| Crystal | Case | Functional | Remark | Result |
|---|---|---|---|---|
| fragmentation of surface-bound Al(N(CH3)2)Cl2 into AlCl2 and N(CH3)2 adsorbates on the aluminum-terminated (10-11) facet of Ni2Al3 | - | RPBE//rev-vdW-DF2 | - | activation barrier from the adsorbed reactant 0.93 eV; energy of the transition state relative to the gas-phase reactant -0.86 eV |
| *HCHO → *HCO + *H on N(CH3)2*-precovered Mo(110), 4.5 N(CH3)2* nm⁻² | 1.12 nm² cell | rev-vdW-DF2 | this method missed its lab check on clean surfaces' barriers; the layer rearranges into a higher form than its reference, and a lower one may exist | activation barrier from the adsorbed reactant 0.50 eV; reverse activation barrier from the separately adsorbed products 1.02 eV; energy of the transition state less that on the clean surface, both relative to the gas 0.60 eV |
| SiCl3–H bond-breaking step SiHCl3* → SiCl3* + H* on Si-terminated CoSi2(111) with 6.3 CH2CHCH2 nm⁻² preadsorbed | 1.12 nm² cell | rev-vdW-DF2 | this method missed its lab check on clean surfaces' barriers; the surface itself rearranges; the barrier may be too high, as the path starts above the reactants' lowest state; the layer rearranges into a higher form than its reference, and a lower one may exist; the search may have missed a lower arrangement of the layer; the barrier may be too low, as DFT didn't follow the whole path | activation barrier from the adsorbed reactant 2.17 eV |
| surface reaction RhCl(PF3)2_ads → Rh(PF3)2_ads + Cl_ads on Rh(211) with 5.6 × 10¹⁴ cm⁻² of preadsorbed Cl | 1.78 nm² cell | rev-vdW-DF2 | this method missed its lab check on clean surfaces' barriers; a bond is so stretched that an adsorbate may be little more than its pieces; an adsorbed state may be short-lived; it may split as it lands; the saddle has no imaginary mode on a rigid slab | activation barrier from the adsorbed reactant 0.30 eV |
| F loss from SiHF3* to give SiHF2* and F* on the Si-terminated (210) facet of HfSi (axis convention b < c < a) | - | RPBE//rev-vdW-DF2 | - | activation barrier from the adsorbed reactant 0.30 eV; energy of the transition state relative to the gas-phase reactant -0.02 eV |
| the reaction Ru(acac)2(CO)2* → Ru(acac)(CO)2* + acac* on Ru(0001) precovered with 13.2 Al per nm² | 1.59 nm² cell, acac: acetylacetonate | optB88-vdW//rev-vdW-DF2 | the same calculation in rev-vdW-DF2 missed its lab check on clean surfaces' barriers; the surface itself rearranges; the search may have missed a lower arrangement of the layer | activation barrier from the adsorbed reactant 0.88 eV; energy of the transition state relative to the gas-phase reactant -2.82 eV |
| the reaction BH3* → BH2* + H* on Ir(211) precovered with 14.6 F per nm² | 1.09 nm² cell | r2SCAN+rVV10//rev-vdW-DF2 | the same calculation in rev-vdW-DF2 missed its lab check on clean surfaces' barriers; the layer rearranges into a higher form than its reference, and a lower one may exist; the layer has a lower arrangement that the search missed; the barrier may be far too high, as the path may not begin at the reactant's lowest pose; the saddle has no imaginary mode on a rigid slab; the saddle is mainly another motion than the bond's breaking | activation barrier from the adsorbed reactant 0.34 eV |
| the reaction PH* → H* + P* on Al-terminated NiAl(100) | - | optB88-vdW//rev-vdW-DF2 | the same calculation in rev-vdW-DF2 missed its lab check | activation barrier from the adsorbed reactant 0.74 eV |
| the reaction Al(dmap)I2* → Al(dmap)I* + I* on Al/Cu-terminated η2-CuAl(001) (axes b < c < a) | dmap: 1-dimethylamino-2-propoxide | r2SCAN+rVV10//rev-vdW-DF2 | the same calculation in rev-vdW-DF2 missed its lab check | activation barrier from the adsorbed reactant 0.42 eV; energy of the transition state relative to the gas-phase reactant -2.16 eV |
| cyclo[C(CH3)(SiCl)CHCHCHCH]* → MeCp* + SiCl* on Si-terminated PtSi(011) (b < a < c) | - | r2SCAN+rVV10//rev-vdW-DF2 | the same calculation in rev-vdW-DF2 missed its lab check; the surface itself rearranges | activation barrier from the adsorbed reactant 0.64 eV |
| reaction Cu(P(CH3)3)(acac)* → Cu(P(CH3)3)* + acac* on Al-terminated θ-CuAl2(001) precovered with 15.9 Al per nm² | 1.83 nm² cell, acac: acetylacetonate | r2SCAN+rVV10//rev-vdW-DF2 | the same calculation in rev-vdW-DF2 missed its lab check on clean surfaces' barriers; an adsorbed state may be short-lived; the saddle has no imaginary mode on a rigid slab | activation barrier from the adsorbed reactant 0.20 eV |
| reaction Al(EtCp)(CH3)2* → Al(EtCp)(CH3)* + CH3* on Al-terminated RuAl(100) | - | RPBE//rev-vdW-DF2 | an adsorbate's ring lies on the surface, and has nearly left its metal | activation barrier from the adsorbed reactant 0.80 eV |
| H-loss step SiH2Br2* → SiHBr2* + H* on the ScSi(010) slab (Sc/Si-terminated, bulk cell edges c < a < b) | - | optB88-vdW//rev-vdW-DF2 | the same calculation in rev-vdW-DF2 missed its lab check; an adsorbate has partly split; it probably has a faster way to split; further bonds break past the saddle; the top lies below the separated reactants or products | activation barrier from the adsorbed reactant 0.60 eV |
| surface reaction Si2Cl6(ads) → 2 SiCl3(ads) on Ni/Si-terminated NiSi(111) with 6.9 CO per nm² coadsorbed | 1.16 nm² cell | optB88-vdW//rev-vdW-DF2 | the same calculation in rev-vdW-DF2 missed its lab check on clean surfaces' barriers; the surface itself rearranges; only an estimate, as no saddle converged | activation barrier from the adsorbed reactant 2.53 eV; energy of the transition state relative to the gas-phase reactant 1.72 eV |
| dissociation of adsorbed Al(CH3O)(CH3) into adsorbed Al(CH3O) and CH3 on the Al-terminated (110) surface of D0₂₃ ZrAl3 | - | RPBE//rev-vdW-DF2 | - | activation barrier from the adsorbed reactant 0.84 eV |